First-principles data

| formula | symmetry | system | functional | remark | result |
|---|---|---|---|---|---|
| rhombohedral BeZn3Se4 | R3m, No. 160 | - | PBEsol | - | ΔEf -0.67 eV atom⁻¹ |
| monoclinic Hf3Ni2Si4 | C2/m, No. 12 | substitutional germanium impurity at the silicon site (Ge_Si) (3-fold site), 1 in 12 | PET-OMat-S (machine-learned potential) | - | substitutional energy 0.63 eV |
| BeZn4S5 | R3m | (11-20) surface, 5.6 Å film | GAM | - | E_vac − E_CBM 3.28 eV |
| monoclinic ordered In1.5Al0.5Se3 | Cm, No. 8 | substitutional tin impurity at the indium site (Sn_In) (4-fold site), 1 in 12 | r2SCAN+rVV10 | doubtful | net μ_spin per cell 0.353 μB; maximum local spin moment 0.056 μB |
| SrNi4O8 | R-3m | Mg substituting for Ni (site 1 of 2), 25% Mg | PBEsol+DMFT | - | largest persistent d-electron local moment in the paramagnet 0.000 μB; max. d-shell μ_inst 1.186 μB |
| orthorhombic ordered Cd0.25Hg0.25Zn0.5Te | Amm2, No. 38 | neutral antisite cadmium on the mercury sublattice (Cd_Hg), 32-atom cell, from the pure elements | HSE06 | doubtful: it includes the strain energy of another functional's geometry | formation energy -0.63 eV |
| TaRuCoAl | F-43m | - | mBEEF | - | N(E) within ~0.4 eV of EF 0.338 states/eV per atom; DOS spin polarization near EF 97.15 %; maximum local spin moment 1.199 μB |
| AgAl3 | P4/nmm | (110) surface, 6.1 Å film | HSE06 | - | E_vac − EF 4.48 eV |
| (10-10) hexagonal Sc2Co3Al surface | P6_3/mmc, No. 194 | 4.3 Å film | r2SCAN | doubtful: the reference from which the result counts may be unsound | surface energy per unit area 1.69 J/m2 |
| ordered Hf0.5Ti0.5C | - | (100) surface slab, about 10 Å thick ({110} on the underlying cubic axes), with Nb for the outermost Ti | HSE06 | - | N(E) within ~0.2 eV of EF 0.309 states/eV per atom |
| (11-20) rhombohedral BaTiH4 surface | R-3m, No. 166 | 5.2 Å film | HSE06 | doubtful | E_vac − E_CBM 1.36 eV |
| Y3Zn2Ga | - | (110) surface slab, about 8 Å thick, with Sn for the outermost Ga | r2SCAN | - | E_vac − EF 3.84 eV |